{"formula": "bare, unpassivated (-111) surface of the monoclinic polymorph of ZrO2", "case": "C atom (bonded to 3 H and Si; one of 3 alike) of intact adsorbed SiMe3(NMe2), coverage 0.75 × 10¹⁴ cm⁻²", "xc": "r2SCAN on r2SCAN+rVV10 geometries", "ground-state Bader charge of C [e]": -0.67, "net Bader charge of the core-ionized carbon atom, core-hole charge included [e]": -1.38, "Bader electron gain ΔN of the adsorbate in response to core ionization (overestimates the transferred charge)": 0.09, "range of initial-state C 1s core-level shifts among like atoms (max − min) [eV]": 0.45}
{"formula": "amorphous InGaZnO4", "case": "Zn atom (neighbours O at 1.90, 1.91 and 1.98 Å; H at 1.70 Å; nearest metal Ga at 2.94 Å; 1.7 Å from the defect) at an O vacancy holding one H (charge -1; as H on metal; the missing O was bonded to 1 In, 1 Ga and 1 Zn; nearest metals Zn at 2.0 Å, In at 2.1 Å, Ga at 2.2 Å, Ga at 2.6 Å and Ga at 2.9 Å)", "xc": "LAK on r2SCAN geometries", "remark": "such values missed their lab check; a learned potential made the glass; it may ionize in a larger cell; metals trap two of the electrons, and in HSE06 such forms are almost never as stable as charge +1; the sign means little, as η is near 1", "⁶⁷Zn NMR quadrupolar coupling parameter C_Q [MHz]": 15.6, "quadrupolar asymmetry parameter η_Q": 0.94}
{"formula": "LuSi", "sg": "Cmcm, #63", "xc": "PBEsol", "remark": "not checked against measurements", "spin-summed Fermi surface area [Å⁻²]": 19.7, "v_F (Fermi-surface average) [×10⁵ m/s]": 5.51, "N(E_F) [states/(eV atom)]": 0.451}
{"formula": "cubic diamond (C)", "case": "H_i–V_C complex, lowest-energy configuration for each charge state", "xc": "r2SCAN", "relaxation volume ΔV_rel of the 0 charge state [Å³]": 2.5, "minimum dE_f/dε over defect orientations for biaxial tensile strain in the (001) plane, charge state 0 [meV/%]": -165, "largest (most positive or least negative) strain derivative of the formation energy among defect orientations, (001) biaxial tension, q = 0 [meV/%]": -103, "lowest slope of formation energy vs. tensile strain among defect orientations, uniaxial stress along [110], charge 0 [meV/%]": -91, "rate of change of the formation energy with uniaxial-stress tensile strain along [110], q = 0, highest value over orientations [meV/%]": -24}
{"formula": "hydroxylated monoclinic HfO2(-111), with 2.3 terminal OH and 2.3 bridging OH per nm²", "case": "band of the rock of CH3 bonded to Si (the lower in wavenumber of 2 such; one mode per cell) at the reacting site after the step O-H* + SiMe2(NMe2)2 → O-SiMe2(NMe2)* + HNMe2, 1.3 nm² cell", "xc": "PBEsol", "remark": "not checked against measurements; the product may have lower forms", "per-cell infrared absorption intensity for light polarized normal to the surface [km/mol]": 0.2}
{"formula": "clean TiN(100) vs. a-SiO2 with 4.1 OH/nm²", "case": "initial uptake of tricarbonyl(cycloheptatriene)molybdenum after the inhibitor butanal (100 Pa; a layer with a one-molecule gap in each cell wherever it stays), precursor partial pressure 10 Pa", "xc": "transition-state theory on r2SCAN+rVV10 (no better than guessing on published processes)", "remark": "this method missed its lab check on sticking probabilities; first steps on ideal surfaces, not a film's selectivity; one patch of a glass that a learned potential made; the slab has a lower form; this approach missed its lab check on selectivity; uptake on SiO2 may be too low; uptake on TiN(100) is rough", "base-10 logarithm of the TiN(100)-to-SiO2 uptake rate ratio at 150 °C": -15.4}
{"formula": "O vacancy occupied by a single H atom in amorphous In-Ga-Zn-O (In:Ga:Zn = 2:1:1)", "case": "two H–In bonds (1.95 Å, 2.03 Å), first O neighbour of H at 2.60 Å, defect in the 0 charge state", "xc": "r2SCAN", "remark": "a learned potential made the glass", "Bader charge of H [e]": -0.46}
{"formula": "In2O3 in the amorphous state", "case": "In atom (neighbours O at 2.12, 2.13, 2.14, 2.15 and 2.25 Å; nearest metal In at 3.23 Å; 2.0 Å from the defect) at an O vacancy (charge +2; the missing O was bonded to 4 In; nearest metals In at 2.0 Å, In at 2.4 Å, In at 2.5 Å, In at 2.7 Å and In at 3.2 Å)", "xc": "r2SCAN ΔSCF", "remark": "not checked against measurements; a learned potential made the glass; includes a lasting rearrangement of the glass; without the cell's charged background, about 0.2 eV higher per unit of positive charge", "E_B(In 3d) − ⟨E_B(In 3d, defect-free film)⟩ [eV]": 0.53}
{"formula": "InAs (space group F-43m) doped with Ge to 1.1×10²¹ cm⁻³ (6.25% substitution of In)", "case": "periodically arranged neutral impurities, cell dimensions from r2SCAN+rVV10 for the undoped crystal, no spin-orbit interaction", "xc": "LAK on r2SCAN geometries", "remark": "not checked against measurements", "change in energy on doping of the lowest level arising from the conduction band edge splitting [eV]": -0.293, "lowest-sublevel spectral weight of the split conduction band minimum (CBM) [%]": 89, "E(2nd-lowest split CBM level, doped) − E_CBM(undoped) [eV]": 1.318, "unfolding weight of the second CBM sublevel in order of increasing energy [%]": 9}
{"formula": "a-Al2O3 (7.2 OH/nm²)", "case": "surface O atom (bonded to 3 Al, and to Ti of the adsorbate; 1.8 Å below the adsorbate-free surface's top heavy atom) beside intact adsorbed TiF4, coverage 0.90 × 10¹⁴ cm⁻²", "xc": "r2SCAN ΔSCF on r2SCAN+rVV10 geometries", "remark": "its lab check passed, but had no case like this; one small patch, and a learned potential made the glass; the surface is metastable, as it has a lower form; partly dissociated, with a bond stretched by over 18%; a bond of the surface opens", "O 1s core-level binding energy (CLBE, from the surface's pre-adsorption vacuum level, aligned to one measured peak) [eV]": 535.94, "O 1s BE shift from the substrate signal [eV]": -0.09, "O 1s initial-state shift vs. the substrate line [eV]": 0.01, "ΔBE_final(O 1s) vs. substrate peak [eV]": -0.10}
{"formula": "near-interfacial V_O in an amorphous SiO2/InGaZnO4 bilayer, both layers amorphous", "case": "5.5 Å into the amorphous SiO2 from interface 1, total charge 0, reaction: Si-Si + H2 → Si-H + H-Si", "xc": "HSE06", "remark": "one path at one site in one model; may include a change elsewhere in the stack; not checked against measurements", "initial-state energy relative to the isolated neutral site and gas-phase H2 [eV]": 0.01, "ΔE_TS vs. neutral site + H2(g) [eV]": 2.33, "E_FS − E(site⁰) − E(H2, gas) [eV]": -0.29}
{"formula": "CH3CCHCCH2 on the Co/Si-terminated (100) surface of CoSi", "xc": "rev-vdW-DF2", "remark": "this method missed its lab check", "ΔE_f [CH4(g)/H2(g) reference] [eV]": 4.45}
{"formula": "Ga-doped monoclinic ZrO2 (P21/c) with Ga on 6.25% of cation sites and charge-compensating vacancies on 1.56% of O sites", "case": "ε_xx = ε_yy = -2% referred to the polar phase's (001) plane, this phase's own lowest-energy orientation, one SQS realization, Zr30Ga2O63", "xc": "r2SCAN+rVV10", "effective coordination number of gallium": 5.3, "average bond length l_av of Ga [Å]": 1.983, "effective coordination number of zirconium": 6.5, "average bond length l_av of Zr [Å]": 2.119, "effective coordination number of oxygen": 3.3, "average bond length l_av of O [Å]": 2.111}
{"formula": "the gas-phase reaction GaMe2(OCH2CF3) → GaMe2 + OCH2CF3", "xc": "a collision-limit estimate on ωB97M-V//PBE0-D3(BJ)", "remark": "not checked against measurements", "log10 of the upper limit to the high-pressure-limit rate constant (s⁻¹) at 200 °C": -26.4, "log10 of the upper limit to the high-pressure-limit rate constant (s⁻¹) at 300 °C": -18.3, "log10 of the upper limit to the high-pressure-limit rate constant (s⁻¹) at 400 °C": -12.6}
{"formula": "cubic Sc2O3", "sg": "Ia-3, #206", "case": "point defect Cl_i", "xc": "HSE06", "remark": "a lower state may be missing; the host's gap may be too narrow; this method missed its lab check", "charge-state transition level (3+/+) referenced to the VBM [eV]": 0.92, "charge-state transition level (3+/+) under the CBM [eV]": 4.79, "charge-state transition level (+/−) referenced to the VBM [eV]": 1.90, "charge-state transition level (+/−) under the CBM [eV]": 3.82}
{"formula": "CH3OH(ads) → CH2OH(ads) + H(ads) on NiSi(010) (Ni/Si termination, b < a < c)", "xc": "RPBE//rev-vdW-DF2", "forward activation barrier from the adsorbed reactant [eV]": 1.44, "saddle-point energy with respect to the gaseous reactant [eV]": 1.22}
{"formula": "CoSi2", "case": "(331) surface plane, unreconstructed fluorite lattice, miscut from (111), terraces capped by a whole Si-Co-Si triple layer, third most favourable edge in PBEsol with chemical potentials halfway between their limits, 4-coordinate Co as the most undercoordinated atom, 1 Si atom missing per repeat compared with the bulk and terraces", "xc": "PBEsol", "remark": "not checked against measurements", "E_vac − E_F [eV]": 4.65}
{"formula": "Ta_W in free-standing monolayer 2H-WSe2 under 2% biaxial tensile strain", "xc": "HSE06", "remark": "a lower bound, as the guest's own compounds aren't counted; not checked against measurements", "neutral dopant formation energy in W-rich conditions with bcc Ta as the dopant reference [eV]": -0.87, "neutral dopant formation energy in Se-rich conditions with bcc Ta as the dopant reference [eV]": -2.77}
{"formula": "the gas-phase dissociative ionization e⁻ + InMe(NiPr2) → In(NiPr2) + CH3⁺ + 2 e⁻", "xc": "ωB97M-V//ωB97X-D3(BJ)", "remark": "not checked against measurements", "thermochemical reaction threshold ΔE(0 K) [eV]": 10.51}
{"formula": "CH2NH* → CHNH* + H* on Ir(111)", "xc": "r2SCAN+rVV10//rev-vdW-DF2", "remark": "the same calculation in rev-vdW-DF2 missed its lab check; the saddle has no imaginary mode on a rigid slab", "forward activation barrier from the adsorbed reactant [eV]": 0.69, "saddle-point energy with respect to the gaseous reactant [eV]": -1.48}
{"formula": "Ca2Pt2Ge", "sg": "C2/c, #15", "case": "r2SCAN-relaxed structure, b < c < a", "xc": "LAK", "ρλ (constant λ, from direction-averaged σ) [×10⁻¹⁶ Ω m²]": 19.6}
{"formula": "Si(100)-(2×1):NH2,H (1 NH2 + 1 H per dimer, all NH2 on one side of the row)", "case": "reaction N-H* + GaMe3 → N-GaMe2* + CH4 (first ligand exchange), 1.18 nm² surface cell", "xc": "HSE06-D3(BJ)//r2SCAN+rVV10 with a ωB97M-V cluster correction", "remark": "r2SCAN+rVV10 missed its lab check on barriers", "reaction barrier with respect to the adsorbed initial state [eV]": 1.46, "TS energy relative to isolated reactants [eV]": 0.44, "reverse barrier from the adsorbed products [eV]": 2.08, "overall activation energy (maximum energy increase from any state to any later state, including desorption) [eV]": 1.46}
{"formula": "gaseous TeHCl", "case": "name: chlorohydridotellurium", "xc": "ωB97X-D3(BJ)", "harmonic wavenumber of normal mode 1 of 3 in order of increasing frequency [cm⁻¹]": 397, "harmonic wavenumber of normal mode 2 of 3 in order of increasing frequency [cm⁻¹]": 688, "harmonic wavenumber of normal mode 3 of 3 in order of increasing frequency [cm⁻¹]": 2199}
{"formula": "pristine anatase TiO2(101)", "case": "ordered monolayer of the amine C18H39N (R-NH2 → RNH2*, R = octadecyl), packing density 2.58 molecules/nm², 1 per supercell", "xc": "rev-vdW-DF2", "remark": "this kind of calculation missed its lab check; such changes were mostly too negative", "vacuum level shift ΔE_vac on coating, excluding band bending [eV]": -1.81}
{"formula": "an extra F atom in amorphous TiSi", "case": "mean over cells, without zero-point energy", "xc": "RPBE on rescaled r2SCAN geometries", "remark": "not checked against measurements; a saddle's energy may be too low, if the glass itself settled; for H in metallic glasses such barriers are mostly above the measured ones; a learned potential made the glass", "permeation activation energy E_P per atom with respect to F2 gas [eV]": -0.95}
{"formula": "gaseous Si(NMe2)3(NEtMe)", "case": "name: tris(dimethylamino)(ethylmethylamino)silane", "xc": "ωB97X-D3(BJ)", "center–ligand internuclear distance R(Si–N) [Å]": 1.721, "narrowest N–Si–N angle [deg]": 104, "max. bond angle N-Si-N [deg]": 112}
{"formula": "the aqueous cleavage of the Si-O bond of Si(OSiH3)F2-OSiH3 (a cluster model of SiO2) by water", "case": "3 further explicit waters, in pure water, associative path", "xc": "DLPNO-CCSD(T)/CBS//B3LYP-D4 plus ωB97M-V/SMD solvation", "remark": "this method missed its lab check; in ωB97M-V/SMD it lies below a neighboring minimum, so is no barrier from that side", "Gibbs energy ΔG of transition state 2 (transfer of hydrogen) relative to the infinitely separated reactants at 25 °C [kJ/mol]": 42.5}
{"formula": "beta-Ga2O3", "case": "point defect Cu_Ga, lowest-energy configuration for each charge state", "xc": "HSE06", "remark": "the supercell may bias an open shell's anisotropy; not checked against measurements", "Fermi level above E_V at which the stable charge state changes between +1 and 0, for a hydrostatic volume change of -1.5% [eV]": 0.300, "Fermi level above E_V at which the stable charge state changes between +1 and 0, for a hydrostatic volume change of +1.5% [eV]": 0.366, "ε(+1/0) − E_VBM at -2% biaxial (001) strain [eV]": 0.186, "ε(+1/0) − E_VBM at +2% biaxial (001) strain [eV]": 0.413, "ε(+1/0) − E_VBM under [100] uniaxial stress at -1% strain [eV]": 0.293, "ε(+1/0) − E_VBM under [100] uniaxial stress at +1% strain [eV]": 0.374}
{"formula": "H-terminated Si0.75Ge0.25(001)-(2×1) apart from the reaction site, pseudomorphically strained to Si (−1.0%)", "case": "reaction SiH2Cl2(g) → SiH2Cl* + Cl* (dissociative adsorption; SiH2Cl goes to the Ge atom and Cl to the Si atom) at the two atoms of one dimer (bare Si and bare Ge), surface cell area 2.36 nm²", "xc": "rev-vdW-DF2//r2SCAN+rVV10", "remark": "not checked against measurements; one random arrangement of the alloy", "precursor-state adsorption energy before reaction (negative = bound) [eV]": -0.39, "product energy referenced to the separated reactants [eV]": -1.87}
{"formula": "single gas-phase pair of neutral Tc and Sb atoms", "case": "lowest of the calculated electronic states", "xc": "scalar-relativistic r2SCAN", "energy spacing of the two most stable electronic configurations identified at an interatomic distance of 0.6 Å [eV]": 0.24, "energy spacing of the two most stable electronic configurations identified at an interatomic distance of 0.9 Å [eV]": 0.29, "energy spacing of the two most stable electronic configurations identified at an interatomic distance of 1 Å [eV]": 0.53, "energy spacing of the two most stable electronic configurations identified at an interatomic distance of 1.1 Å [eV]": 0.46, "energy spacing of the two most stable electronic configurations identified at an interatomic distance of 1.2 Å [eV]": 0.01, "energy spacing of the two most stable electronic configurations identified at an interatomic distance of 1.3 Å [eV]": 0.45}
{"formula": "gas-phase oxidative addition Ir(C2H4)(acac) + NH3 → IrH(C2H4)(acac)(NH2)", "case": "acac: acetylacetonate", "xc": "ωB97X-D3(BJ)", "298 K reaction entropy at 1 bar [J/(mol K)]": -157.4, "zero-point energy correction to the reaction enthalpy [kJ/mol]": 6.5}
{"formula": "dissociation of adsorbed CH3CH(CH3)NCHC into CH3C(CH3)NCHC* and H* on Si-terminated NiSi2(111)", "xc": "rev-vdW-DF2", "remark": "this method missed its lab check", "forward activation barrier from the adsorbed reactant [eV]": 1.31}